First-principles data

Q: What does r2SCAN ΔSCF on HSE06 geometries give for a Si atom (bonded to 3 Si at 2.33 to 2.38 Å and 1 Al at 2.41 Å; bonded to the added Al; 1.9 Å into the Si from the interface) at a Si dangling bond (backed by three Si, a model of the Pb1 centre) with Al in place of the Si (charge 0; 0.8 Å into the Si from the interface) in a stack of SiO2 layer on the (001) surface of silicon (remark: atoms' shifts narrowly missed their lab check; one small model of the interface; the frozen core made Si's shifts 12% too large in test molecules)?
A: The Si 2p core-level shift relative to the mean binding energy inside defect-free Si is -0.35 eV.

Task: estimate the rev-vdW-DF2 result for the reaction Ru(acac)2(CO)2* → Ru(CH3C(O)CC(CH3)O)(acac)(CO)2* + H* on Al-terminated RuAl(100) precovered with 11.2 H per nm² (1.61 nm² cell, acac: acetylacetonate) (remark: this method missed its lab check on clean surfaces' barriers; the barrier may be far too high, as the path may not begin at the reactant's lowest pose; any barrier to entering the layer is left out).
Answer: apparent activation barrier, referenced to the gas-phase reactant -3.14 eV

Task: estimate the r2SCAN result for an O atom (bonded to 1 Ga and 2 Zn; to 1 Ga and 3 Zn without the defect; 2.70 Å from the defect) at an O vacancy holding one H (charge +1; as H on metal; the missing O was bonded to 2 Ga and 2 Zn; nearest metals Ga at 1.8 Å, Ga at 1.9 Å, Zn at 2.5 Å, Zn at 2.7 Å and Zn at 3.3 Å) in amorphous oxide with a metal composition of In:Ga:Zn = 1:1:4 (remark: such values missed their lab check; a learned potential made the glass; includes a lasting rearrangement of the glass).
Answer: ¹⁷O QCC (C_Q) 4.54 MHz and EFG asymmetry parameter η 0.17

Q: What does harmonic transition-state theory on rev-vdW-DF2 give for the reaction CFO* → CF* + O* on Ru(0001) precovered with 9.8 O per nm² (1.02 nm² cell) (remark: this method missed its lab check on clean surfaces' barriers; the barrier may be too high, as the path starts above the reactants' lowest state; the layer rearranges into a higher form than its reference, and a lower one may exist)?
A: The log10(k1/s⁻¹), forward step, T = 200 °C is -4.3, the log10(k1/s⁻¹), forward step, T = 300 °C is -1.3, the log10(k1/s⁻¹), forward step, T = 400 °C is 0.8 and the lg(k_rev/s⁻¹) at 300 °C, site-normalised, unit coverages is -0.7.

Q: What does HSE06 on r2SCAN geometries give for an O atom (bonded to 3 In; 3.19 Å from the defect) at interstitial H (charge -1; as a hydroxyl; nearest metals Ga at 2.4 Å, In at 2.8 Å, Zn at 2.9 Å, Zn at 3.0 Å and Ga at 3.6 Å) in amorphous oxide with a metal composition of In:Ga:Zn = 3:2:1 (remark: such values missed their lab check; a learned potential made the glass; it may ionize in a larger cell; metals trap two of the electrons, and in HSE06 such forms are almost never as stable as charge +1; includes a lasting rearrangement of the glass)?
A: The ¹⁷O QCC (C_Q) is 5.60 MHz.

Q: What does rev-vdW-DF2 give for AlHF adsorbed on Pt(111) (remark: some starts fell apart, so it may be short-lived)?
A: The adsorbate net charge from Bader charge analysis is 0.74 e, the ΔΦ upon adsorption (1 adsorbate per 1.29 nm²) is 0.26 eV and the wavenumber of the stiffest harmonic adsorbate mode is 1841 1/cm.

Task: estimate the PBEsol ΔSCF on r2SCAN+rVV10 geometries result for a C atom (in C4F5; bonded to 2 C, and to Si of the surface) of reacted hexafluorobutadiene (split into C4F5 (on Si) and F (on Si)) on fluorine-passivated Si(100)-2×1 surface with a single F on every dimer atom (coverage 0.85 × 10¹⁴ cm⁻²) (remark: its lab check passed, but had no case like this; other products may be lower).
Answer: BE(C 1s) relative to E_vac of the surface prior to adsorption (single-line experimental calibration) 290.78 eV

Task: estimate the HISS result for a Ga-for-Zr substitution in baddeleyite (zirconium dioxide) (total magnetization (μB): 3 for q = +2, 2 for q = +1) (remark: the same atoms are lower as another defect; the host also self-traps holes; such values missed their lab check).
Answer: E_opt (vertical), hole photoionization to the valence band from charge +2 2.16 eV

Task: estimate the LDA result for anatase-phase TiO2 in which 1 Er and 1 Ta replace Ti atoms in a cell of 16 formula units (stress-free P1 structure, lowest-energy arrangement identified, parent anatase axes, a ≤ b) (remark: not checked against measurements).
Answer: lattice parameter a 3.769 Å, b 3.773 Å, c-axis lattice constant 9.643 Å, volume per formula unit 34.28 Å^3 and largest cell-angle deviation Δθ_max from 90° 0.1 deg

Q: What does r2SCAN+rVV10 give for a short-circuited metal-insulator-metal stack (metal: Mo(110), insulator: wurtzite Zn0.67Mg0.33O(0001)) (8 cation planes thick, ordered alloy with zigzag chains of the rarer cation, bcc Mo strained to fit the film, single domain, at the interface that the polarization points toward) (remark: not checked against measurements; the electrode is strained by up to 5.3%; an interface reacted; the film reconstructed here)?
A: The d_int (last cation plane of the film to first plane of the electrode) is 2.56 Å, the out-of-plane buckling of the electrode's atomic layer adjacent to the film is 0.28 Å, the Q_Bader/A of the electrode's nearer half is 0.21 e/nm², the average net charge on the film's outermost oxygen atoms from Bader analysis is -1.39 e and the maximum protrusion of film oxygen beyond the film's outermost cations is 1.33 Å.

Task: estimate the r2SCAN+rVV10//rev-vdW-DF2 result for the reaction Rh(EtCp)(cod)* → Rh(cyclo[CH2CH2CHCHCH2CHCHCH])(EtCp)* + H* on Rh(111) precovered with 1.3 (EtCp) per nm² (1.57 nm² cell, cod: 1,5-cyclooctadiene) (remark: the same calculation in rev-vdW-DF2 missed its lab check on clean surfaces' barriers; any barrier to entering the layer is left out; the slab's lower magnetic state isn't used).
Answer: apparent activation barrier, referenced to the gas-phase reactant -1.10 eV

Q: What does HSE06 give for a Si vacancy near the interface of Al2O3 on Si(001) (8.6 Å into the Si from interface 2, the lower (001) face of Si against Al2O3, at a site bonded to 4 Si) (remark: one site in one model; this method missed its lab check)?
A: The isotropic 29Si hyperfine parameter at the most spin-polarized atom in charge state -1 is -312.7 MHz.